Simulation summary

OSG (SiCOH) with one methyl group per Si atom (modeled as Si22C22O33H66), one H2 molecule, single-cell bottleneck, center-to-nearest-atom distance 1.28 Å in the pristine glass, closest gas–glass approach 2.20 Å between H and H by r2SCAN+rVV10 (remark: the glass is a bond-switching model) => length of the hop over the barrier 4.5 Å, largest net move of an atom of the glass in the hop over the barrier 2.2 Å, barrier of that single hop from its shallower side (at coarser settings) 0.09 eV, barrier of that single hop from its deeper side (at coarser settings) 0.29 eV
phosphosilicate glass (PSG) with P:Si = 1:8 (Si32P4O74 model), one Kr atom, single-cell bottleneck in a ring containing 9 silicon and 9 oxygen atoms, center-to-nearest-atom distance 1.37 Å in the pristine glass, closest approach 2.73 Å between Kr and O by r2SCAN+rVV10 (remark: the glass is a bond-switching model) => length of the hop over the barrier 3.6 Å, largest net move of an atom of the glass in the hop over the barrier 1.8 Å, barrier of that single hop from its shallower side (at coarser settings) 0.32 eV, barrier of that single hop from its deeper side (at coarser settings) 0.96 eV
a-Si:H with C_H = 10 at.% (simulation cell: H12Si108), one H2 molecule, at the bottleneck of one cell, 15-membered Si ring, centered 1.4 Å from the nearest atom of the unperturbed glass, shortest contact H–H 1.62 Å by r2SCAN+rVV10 (remark: a learned potential made the glass; for the intact gas, which may also react with the glass) => length of the hop over the barrier 5.4 Å, largest net move of an atom of the glass in the hop over the barrier 0.1 Å, barrier of that single hop from its shallower side (at coarser settings) 0.86 eV, barrier of that single hop from its deeper side (at coarser settings) 0.87 eV
Si27C18O45H54 model of porous organosilicate glass (SiCOH) with two methyls for every three silicon atoms, one He atom, single-cell bottleneck, center-to-nearest-atom distance 2.95 Å in the pristine glass, closest approach 2.96 Å between He and H by r2SCAN+rVV10 (remark: the glass is a bond-switching model) => length of the hop over the barrier 2.6 Å, largest net move of an atom of the glass in the hop over the barrier 0.0 Å, barrier of that single hop from its shallower side (at coarser settings) 0.00 eV, barrier of that single hop from its deeper side (at coarser settings) 0.00 eV
Si4O5N2 (amorphous), one Cl2 molecule, bottleneck in one glass model, ring made of 6 Si, 3 N and 3 O atoms, centred 1.85 Å from the nearest unperturbed host atom, closest guest–host contact Cl–Si at 2.66 Å by r2SCAN+rVV10 (remark: a learned potential made the glass; for the intact gas, which may also react with the glass) => length of the hop over the barrier 1.8 Å, largest net move of an atom of the glass in the hop over the barrier 0.5 Å, barrier of that single hop from its shallower side (at coarser settings) 0.05 eV, barrier of that single hop from its deeper side (at coarser settings) 0.87 eV
amorphous SiOCN (hydrogen content 11 at.%, cell composition Si40O40N18C10H14), one CO molecule, bottleneck geometry for a single cell: centre to nearest atom of the empty glass 1.76 Å, ring composition 7 Si, 2 N and 5 O, shortest guest–glass separation C···O 2.35 Å by r2SCAN+rVV10 (remark: the glass is a bond-switching model; for the intact gas, which may also react with the glass) => length of the hop over the barrier 8.5 Å, largest net move of an atom of the glass in the hop over the barrier 0.1 Å, barrier of that single hop from its shallower side (at coarser settings) 2.22 eV, barrier of that single hop from its deeper side (at coarser settings) 2.22 eV
low-density amorphous SiO2, one He atom, single-cell bottleneck in a ring containing 8 silicon and 8 oxygen atoms, center-to-nearest-atom distance 2.31 Å in the pristine glass, closest approach 2.44 Å between He and O by r2SCAN+rVV10 (remark: the glass is a bond-switching model) => length of the hop over the barrier 4.5 Å, largest net move of an atom of the glass in the hop over the barrier 0.0 Å, barrier of that single hop from its shallower side (at coarser settings) 0.13 eV, barrier of that single hop from its deeper side (at coarser settings) 0.15 eV
a-SiCN:H (39 at.% H, Si36N22C28H54), one NO molecule, single-cell bottleneck, center-to-nearest-atom distance 1.97 Å in the pristine glass, closest approach 2.09 Å between N and H by r2SCAN+rVV10 (remark: the glass is a bond-switching model; the search can miss sites where the gas takes an electron or reacts) => length of the hop over the barrier 1.7 Å, largest net move of an atom of the glass in the hop over the barrier 0.5 Å, barrier of that single hop from its shallower side (at coarser settings) 0.10 eV, barrier of that single hop from its deeper side (at coarser settings) 0.14 eV
amorphous SiBCN with 8% H (modelled as Si28B24N54C8H10), one HF molecule, at one cell's bottleneck, in a ring of 5 Si, 4 B, 1 C and 8 N atoms, centred 1.73 Å from the nearest atom of the undisturbed glass, closest contact F to H 1.79 Å by r2SCAN+rVV10 (remark: the glass is a bond-switching model; for the intact gas, which may also react with the glass) => length of the hop over the barrier 2.5 Å, largest net move of an atom of the glass in the hop over the barrier 0.3 Å, barrier of that single hop from its shallower side (at coarser settings) 0.21 eV, barrier of that single hop from its deeper side (at coarser settings) 0.21 eV
silicon oxycarbide (amorphous, 9 at% C, 0 at% H, model formula Si42C10O64), one NH3 molecule, bottleneck geometry for a single cell: centre to nearest atom of the empty glass 1.57 Å, ring composition 9 Si, 2 C and 7 O, shortest guest–glass separation H···O 1.70 Å by r2SCAN+rVV10 (remark: the glass is a bond-switching model; for the intact gas, which may also react with the glass) => length of the hop over the barrier 4.2 Å, largest net move of an atom of the glass in the hop over the barrier 0.6 Å, barrier of that single hop from its shallower side (at coarser settings) 0.91 eV, barrier of that single hop from its deeper side (at coarser settings) 1.80 eV
organosilicate glass (SiCOH) with one methyl group to three Si (modelled as Si30C10O55H30), one Kr atom, at one cell's bottleneck, centred 1.23 Å from the nearest atom of the undisturbed glass, closest contact Kr to H 2.73 Å by r2SCAN+rVV10 (remark: the glass is a bond-switching model) => length of the hop over the barrier 6.9 Å, largest net move of an atom of the glass in the hop over the barrier 2.5 Å, barrier of that single hop from its shallower side (at coarser settings) 0.16 eV, barrier of that single hop from its deeper side (at coarser settings) 1.04 eV
hydrogenated amorphous carbon (a-C:H) with 36% H (modelled as C96H54), one HCl molecule, at one cell's bottleneck, centred 1.69 Å from the nearest atom of the undisturbed glass, closest contact H to H 2.07 Å by r2SCAN+rVV10 (remark: the glass is a bond-switching model; for the intact gas, which may also react with the glass) => length of the hop over the barrier 5.4 Å, largest net move of an atom of the glass in the hop over the barrier 0.5 Å, barrier of that single hop from its shallower side (at coarser settings) 1.57 eV, barrier of that single hop from its deeper side (at coarser settings) 2.48 eV
organosilicate glass (SiCOH) with CH2 as a quarter of its bridges (modelled as Si32C16O48H32), one H2 molecule, at one cell's bottleneck, in a ring of 9 Si, 3 C and 6 O atoms, centred 1.06 Å from the nearest atom of the undisturbed glass, closest contact H to H 1.94 Å by r2SCAN+rVV10 (remark: the glass is a bond-switching model) => length of the hop over the barrier 7.1 Å, largest net move of an atom of the glass in the hop over the barrier 0.1 Å, barrier of that single hop from its shallower side (at coarser settings) 0.56 eV, barrier of that single hop from its deeper side (at coarser settings) 0.58 eV
amorphous SiO2 with one OH group to six Si (modelled as Si36O75H6), one CH4 molecule, at one cell's bottleneck, in a ring of 10 Si and 10 O atoms, centred 2.37 Å from the nearest atom of the undisturbed glass, closest contact H to O 2.02 Å by r2SCAN+rVV10 (remark: the glass is a bond-switching model) => length of the hop over the barrier 4.2 Å, largest net move of an atom of the glass in the hop over the barrier 0.2 Å, barrier of that single hop from its shallower side (at coarser settings) 0.57 eV, barrier of that single hop from its deeper side (at coarser settings) 1.13 eV
GeS2 (amorphous), one Ar atom, single-cell bottleneck, center-to-nearest-atom distance 2.53 Å in the pristine glass, closest approach 3.02 Å between Ar and S by r2SCAN+rVV10 (remark: a learned potential made the glass; the top is approximate, as no saddle converged) => length of the hop over the barrier 4.4 Å, largest net move of an atom of the glass in the hop over the barrier 1.0 Å, barrier of that single hop from its shallower side (at coarser settings) 0.22 eV, barrier of that single hop from its deeper side (at coarser settings) 0.35 eV
AlN (amorphous), one He atom, single-cell bottleneck in a ring containing 5 aluminum and 5 nitrogen atoms, center-to-nearest-atom distance 1.12 Å in the pristine glass, closest approach 2.02 Å between He and N by r2SCAN+rVV10 (remark: a learned potential made the glass; bonds of the glass change) => length of the hop over the barrier 2.6 Å, largest net move of an atom of the glass in the hop over the barrier 1.1 Å, barrier of that single hop from its shallower side (at coarser settings) 0.18 eV, barrier of that single hop from its deeper side (at coarser settings) 1.54 eV